| Formula | Space group | System | Method | Computed VBM–CBM gap [eV] |
|---|---|---|---|---|
| K2SeBr6 | Fm-3m | +1% biaxial strain in the (001) plane | PBE0@PBE | 3.08 |